Calculated properties

When CsCl-type TiAu is calculated with PBE, the formation energy is -0.31 eV per atom.